DFT results

Crystal	Symmetry	Theory	Remark	Formation energy [eV per atom]
ordered GeS₀.₂₅Se₀.₇₅	Pm	vdW-DF-cx	-	-0.36
Hf₂N₄Si	Pm	PBEsol	-	-1.37
Co-Ru-Ni compound Co₂RuNi	Cmmm	MACE-MPA-0 (machine-learned potential)	-	0.15
lead titanium nitride (PbTiN₂)	R-3m	SevenNet-l3i5 (machine-learned potential)	-	-0.44
AsLiSe₂	Cm	LDA	-	-0.58
chromium nickel oxide (CrNiO₂)	P3m1	AM05	doubtful: it includes the strain energy of another functional's geometry	-0.88
CaMgS2	P4/mmm	r2SCAN	-	-1.99
SeTe₃WZr	P3m1	MS2	doubtful: it includes the strain energy of another functional's geometry	-0.54
scandium lutetium aluminum oxide (ScLuAl₂O₆)	Pmma	PBE	-	-3.25
CHfNTi	R3m	PBE	-	-1.32
lead cadmium selenide (PbCdSe₂)	P4/mmm	PBEsol	-	-0.45
SrMgO2	Pnma	PBE	doubtful: it includes the strain energy of another functional's geometry	-2.75
hafnium niobium titanium silicide (HfNbTi₂Si₄)	Pmmm	r2SCAN	-	-0.45
magnesium cadmium zinc selenide (MgCdZnSe₃)	P3m1	WC	-	-0.79
CdPSbSn	R3m	PET-MAD-S 1.6 (machine-learned potential)	doubtful: it includes the strain energy of another functional's geometry	-0.11
Mg3ZnSe4	C2/m	PBEsol+D3(BJ)	doubtful: it includes the strain energy of another functional's geometry	-1.05